Computed values

Q: What does r2SCAN with a full core hole give for an O atom (neighbours Zn at 1.95 Å (which has 5 O), In at 2.14 Å (5 O), In at 2.26 Å (5 O), In at 2.28 Å (5 O)) in non-crystalline In–Ga–Zn oxide with [In]:[Ga]:[Zn] = 4:2:3 (defect-free, quenched sample 3, 1 eV broadening, energy scale calibrated to ZnO's measured peak) (remark: not checked against measurements; a learned potential made the glass)?
A: The peak cross-section of the O K-edge absorption (1st of 4 peaks) is 1.00 Mb, the peak cross-section of the O K-edge absorption (2nd of 4 peaks) is 1.05 Mb, the peak cross-section of the O K-edge absorption (3rd of 4 peaks) is 0.80 Mb and the peak cross-section of the O K-edge absorption (4th of 4 peaks) is 0.46 Mb.

Q: What does r2SCAN with half a core hole give for an O atom (neighbours Ga at 1.80 Å (which has 4 O), Zn at 1.99 Å (4 O), In at 2.17 Å (5 O)) in amorphous InGaZnO4 of low density (5.53 g/cm³) (defect-free, quenched sample 4, 1 eV broadening, energy scale calibrated to ZnO's measured peak) (remark: not checked against measurements; a learned potential made the glass)?
A: The peak cross-section of the O K-edge absorption (1st of 3 peaks) is 0.81 Mb, the peak cross-section of the O K-edge absorption (2nd of 3 peaks) is 0.82 Mb and the peak cross-section of the O K-edge absorption (3rd of 3 peaks) is 0.95 Mb.

Q: What does LAK with a full core hole on r2SCAN geometries give for an O atom (of a hydroxyl; neighbours Ga at 1.92 Å (which has 4 O), Zn at 2.04 Å (4 O), In at 2.47 Å (6 O); H at 1.002 Å; 1.0 Å from the defect) at interstitial H (charge +1; as a hydroxyl; nearest metals Zn at 2.2 Å, Ga at 2.4 Å, In at 2.5 Å, In at 2.8 Å and In at 2.9 Å) in non-crystalline In–Ga–Zn oxide with [In]:[Ga]:[Zn] = 5:1:3 (1 eV broadening, energy scale calibrated to ZnO's measured peak) (remark: not checked against measurements; a learned potential made the glass)?
A: The peak cross-section of the O K-edge absorption (the only peak) is 1.67 Mb.

Task: estimate the r2SCAN with half a core hole result for an O atom (neighbours Zn at 1.84 Å (which has 3 O), Zn at 1.92 Å (4 O), Zn at 2.01 Å (4 O), Zn at 2.12 Å (5 O); 2.83 Å from the defect) at an O vacancy (charge +2; the missing O was bonded to 2 In and 1 Zn; nearest metals In at 2.3 Å, Zn at 2.3 Å, In at 2.7 Å, Zn at 2.8 Å and Zn at 2.9 Å) in indium zinc oxide (amorphous, 1 In per 3 Zn) (1 eV broadening, energy scale calibrated to ZnO's measured peak) (remark: not checked against measurements; a learned potential made the glass).
Answer: peak cross-section of the O K-edge absorption (1st of 2 peaks) 0.91 Mb and peak cross-section of the O K-edge absorption (2nd of 2 peaks) 1.05 Mb

Task: estimate the LAK with a full core hole on r2SCAN geometries result for an O atom (neighbours Ga at 1.90 Å (which has 4 O), In at 2.22 Å (6 O), In at 2.32 Å (6 O)) in non-crystalline In–Ga–Zn oxide with [In]:[Ga]:[Zn] = 3:1:1 (defect-free, quenched sample 4, 1 eV broadening, energy scale calibrated to ZnO's measured peak) (remark: not checked against measurements; a learned potential made the glass).
Answer: peak cross-section of the O K-edge absorption (1st of 3 peaks) 1.33 Mb, peak cross-section of the O K-edge absorption (2nd of 3 peaks) 0.75 Mb and peak cross-section of the O K-edge absorption (3rd of 3 peaks) 0.43 Mb

Task: estimate the LAK with a full core hole on r2SCAN geometries result for an O atom (neighbours Zn at 1.98 Å (which has 4 O), In at 2.05 Å (4 O), Zn at 2.10 Å (4 O), In at 2.12 Å (6 O)) in amorphous In-Ga-Zn oxide (In:Ga:Zn = 2:1:2) (defect-free, quenched sample 2, 1 eV broadening, energy scale calibrated to ZnO's measured peak) (remark: not checked against measurements; a learned potential made the glass).
Answer: peak cross-section of the O K-edge absorption (1st of 2 peaks) 1.06 Mb and peak cross-section of the O K-edge absorption (2nd of 2 peaks) 0.75 Mb

Q: What does r2SCAN with a full core hole give for an O atom (neighbours Ga at 1.86 Å (which has 5 O), Ga at 1.87 Å (4 O), In at 2.18 Å (5 O)) in non-crystalline In–Ga–Zn oxide with [In]:[Ga]:[Zn] = 1:3:2 (defect-free, quenched sample 3, 1 eV broadening, energy scale calibrated to ZnO's measured peak) (remark: not checked against measurements; a learned potential made the glass)?
A: The peak cross-section of the O K-edge absorption (1st of 3 peaks) is 1.00 Mb, the peak cross-section of the O K-edge absorption (2nd of 3 peaks) is 0.70 Mb and the peak cross-section of the O K-edge absorption (3rd of 3 peaks) is 0.65 Mb.

Q: What does r2SCAN with a full core hole give for an O atom (neighbours Ga at 1.90 Å (which has 5 O), In at 2.10 Å (6 O), Zn at 2.11 Å (4 O), Zn at 2.20 Å (4 O); 2.79 Å from the defect) at an O vacancy (charge 0; the missing O was bonded to 1 Ga and 3 Zn; nearest metals Zn at 1.5 Å, Ga at 1.6 Å, Zn at 2.2 Å, Zn at 2.6 Å and Zn at 2.8 Å) in amorphous In-Ga-Zn oxide (In:Ga:Zn = 1:1:4) (1 eV broadening, energy scale calibrated to ZnO's measured peak) (remark: not checked against measurements; a learned potential made the glass; includes a lasting rearrangement of the glass)?
A: The peak cross-section of the O K-edge absorption (1st of 3 peaks) is 1.13 Mb, the peak cross-section of the O K-edge absorption (2nd of 3 peaks) is 0.77 Mb and the peak cross-section of the O K-edge absorption (3rd of 3 peaks) is 0.43 Mb.

Task: estimate the r2SCAN with a full core hole result for an O atom (neighbours Ga at 1.94 Å (which has 4 O), Zn at 2.06 Å (5 O), In at 2.07 Å (6 O), In at 2.23 Å (5 O)) in non-crystalline In–Ga–Zn oxide with [In]:[Ga]:[Zn] = 2:1:1 (defect-free, quenched sample 4, 1 eV broadening, energy scale calibrated to ZnO's measured peak) (remark: not checked against measurements; a learned potential made the glass).
Answer: peak cross-section of the O K-edge absorption (1st of 4 peaks) 0.78 Mb, peak cross-section of the O K-edge absorption (2nd of 4 peaks) 0.82 Mb, peak cross-section of the O K-edge absorption (3rd of 4 peaks) 0.89 Mb and peak cross-section of the O K-edge absorption (4th of 4 peaks) 0.36 Mb

Q: What does r2SCAN with half a core hole give for an O atom (of a hydroxyl; neighbours Ga at 1.86 Å (which has 4 O), Zn at 1.91 Å (4 O); H at 1.005 Å; 1.0 Å from the defect) at interstitial H (charge +1; as a hydroxyl; nearest metals Zn at 2.4 Å, Ga at 2.5 Å, Zn at 2.6 Å, Zn at 2.8 Å and Zn at 2.9 Å) in amorphous In-Ga-Zn oxide (In:Ga:Zn = 1:3:6) (1 eV broadening, energy scale calibrated to ZnO's measured peak) (remark: not checked against measurements; a learned potential made the glass)?
A: The peak cross-section of the O K-edge absorption (1st of 2 peaks) is 1.55 Mb and the peak cross-section of the O K-edge absorption (2nd of 2 peaks) is 0.56 Mb.

Task: estimate the r2SCAN with half a core hole result for an O atom (neighbours Ga at 1.85 Å (which has 4 O), Ga at 1.86 Å (5 O), In at 2.23 Å (6 O)) in non-crystalline In–Ga–Zn oxide with [In]:[Ga]:[Zn] = 1:2:1 (defect-free, quenched sample 1, 1 eV broadening, energy scale calibrated to ZnO's measured peak) (remark: not checked against measurements; a learned potential made the glass).
Answer: peak cross-section of the O K-edge absorption (1st of 2 peaks) 0.94 Mb and peak cross-section of the O K-edge absorption (2nd of 2 peaks) 1.13 Mb

Q: What does r2SCAN with half a core hole give for an O atom (neighbours Ga at 1.95 Å (which has 5 O), In at 2.11 Å (6 O), In at 2.16 Å (6 O)) in indium gallium oxide (amorphous, 1 In per 1 Ga) (defect-free, quenched sample 4, 1 eV broadening, energy scale calibrated to ZnO's measured peak) (remark: not checked against measurements; a learned potential made the glass)?
A: The peak cross-section of the O K-edge absorption (1st of 2 peaks) is 1.06 Mb and the peak cross-section of the O K-edge absorption (2nd of 2 peaks) is 1.05 Mb.

Task: estimate the LAK with a full core hole on r2SCAN geometries result for an O atom (of a hydroxyl; neighbours Ga at 1.91 Å (which has 5 O), Ga at 1.95 Å (5 O); H at 0.978 Å; 0.98 Å from the defect) at interstitial H (charge +1; as a hydroxyl; nearest metals Ga at 2.4 Å, In at 2.5 Å, Ga at 2.5 Å, In at 2.6 Å and In at 3.3 Å) in indium gallium oxide (amorphous, 3 In per 1 Ga) (1 eV broadening, energy scale calibrated to ZnO's measured peak) (remark: not checked against measurements; a learned potential made the glass).
Answer: peak cross-section of the O K-edge absorption (1st of 3 peaks) 1.34 Mb, peak cross-section of the O K-edge absorption (2nd of 3 peaks) 1.01 Mb and peak cross-section of the O K-edge absorption (3rd of 3 peaks) 0.44 Mb

Q: What does r2SCAN with a full core hole give for an O atom (neighbours Zn at 1.93 Å (which has 4 O), Zn at 1.94 Å (5 O), Zn at 1.94 Å (4 O), Zn at 2.10 Å (5 O)) in amorphous In-Ga-Zn oxide (In:Ga:Zn = 5:1:6) (defect-free, quenched sample 1, 1 eV broadening, energy scale calibrated to ZnO's measured peak) (remark: not checked against measurements; a learned potential made the glass)?
A: The peak cross-section of the O K-edge absorption (1st of 2 peaks) is 1.25 Mb and the peak cross-section of the O K-edge absorption (2nd of 2 peaks) is 1.11 Mb.

Q: What does r2SCAN with a full core hole give for an O atom (of a hydroxyl; neighbours In at 2.18 Å (which has 6 O), In at 2.18 Å (5 O), In at 2.57 Å (6 O); H at 0.970 Å; 0.97 Å from the defect) at interstitial H (charge +1; as a hydroxyl; nearest metals In at 2.6 Å, In at 2.6 Å, In at 2.8 Å, In at 2.8 Å and In at 3.5 Å) in a-In2O3 (1 eV broadening, energy scale calibrated to ZnO's measured peak) (remark: not checked against measurements; a learned potential made the glass)?
A: The peak cross-section of the O K-edge absorption (1st of 2 peaks) is 1.67 Mb and the peak cross-section of the O K-edge absorption (2nd of 2 peaks) is 0.70 Mb.

Task: estimate the r2SCAN with half a core hole result for an O atom (neighbours In at 2.11 Å (which has 6 O), In at 2.17 Å (6 O), In at 2.19 Å (5 O), Zn at 2.23 Å (5 O)) in amorphous In-Ga-Zn oxide (In:Ga:Zn = 3:1:2) (defect-free, quenched sample 3, 1 eV broadening, energy scale calibrated to ZnO's measured peak) (remark: not checked against measurements; a learned potential made the glass).
Answer: peak cross-section of the O K-edge absorption (1st of 4 peaks) 0.92 Mb, peak cross-section of the O K-edge absorption (2nd of 4 peaks) 0.81 Mb, peak cross-section of the O K-edge absorption (3rd of 4 peaks) 0.93 Mb and peak cross-section of the O K-edge absorption (4th of 4 peaks) 1.08 Mb

Task: estimate the LAK with a full core hole on r2SCAN geometries result for an O atom (neighbours In at 1.97 Å (which has 5 O), In at 2.08 Å (6 O), In at 2.12 Å (6 O); 3.8 Å from the defect) at an O vacancy (charge +2; the missing O was bonded to 3 In and 1 Zn; nearest metals In at 2.1 Å, Zn at 2.5 Å, In at 2.6 Å, In at 2.6 Å and In at 3.5 Å) in amorphous In-Zn oxide (In:Zn = 1:1) (1 eV broadening, energy scale calibrated to ZnO's measured peak) (remark: not checked against measurements; a learned potential made the glass; includes a lasting rearrangement of the glass).
Answer: peak cross-section of the O K-edge absorption (1st of 3 peaks) 0.98 Mb, peak cross-section of the O K-edge absorption (2nd of 3 peaks) 0.64 Mb and peak cross-section of the O K-edge absorption (3rd of 3 peaks) 0.53 Mb

Q: What does r2SCAN with a full core hole give for an O atom (of a hydroxyl; neighbours Ga at 1.97 Å (which has 5 O), Zn at 2.10 Å (4 O), Zn at 2.21 Å (4 O); H at 0.971 Å; 0.97 Å from the defect) at interstitial H (charge +1; as a hydroxyl; nearest metals Ga at 2.3 Å, Zn at 2.4 Å, Zn at 2.5 Å, Zn at 2.6 Å and In at 3.1 Å) in amorphous In-Ga-Zn oxide (In:Ga:Zn = 1:1:2) (1 eV broadening, energy scale calibrated to ZnO's measured peak) (remark: not checked against measurements; a learned potential made the glass)?
A: The peak cross-section of the O K-edge absorption (1st of 3 peaks) is 1.55 Mb, the peak cross-section of the O K-edge absorption (2nd of 3 peaks) is 0.82 Mb and the peak cross-section of the O K-edge absorption (3rd of 3 peaks) is 0.76 Mb.

Q: What does LAK with a full core hole on r2SCAN geometries give for an O atom (neighbours Ga at 1.82 Å (which has 4 O), Ga at 1.89 Å (4 O), Ga at 2.11 Å (5 O); 2.31 Å from the defect) at an O vacancy (charge +2; the missing O was bonded to 4 Ga; nearest metals Ga at 2.1 Å, Ga at 2.2 Å, Ga at 2.3 Å, Ga at 2.4 Å and Ga at 3.3 Å) in amorphous Ga2O3 (1 eV broadening, energy scale calibrated to ZnO's measured peak) (remark: not checked against measurements; a learned potential made the glass)?
A: The peak cross-section of the O K-edge absorption (1st of 3 peaks) is 1.31 Mb, the peak cross-section of the O K-edge absorption (2nd of 3 peaks) is 0.83 Mb and the peak cross-section of the O K-edge absorption (3rd of 3 peaks) is 0.37 Mb.